Calculations on F incorporated on the C sublattice paired with B incorporated on the Si sublattice in 4H-SiC (4H, q = 0, Cs symmetry) with r2SCAN yield an interatomic distance d_B–C from the defect B, averaged over 3 adjacent C atoms of 1.649 angstrom, a F-Si bond distance at the defect site of 1.635 angstrom and a total spin magnetic moment of 0 Bohr magnetons.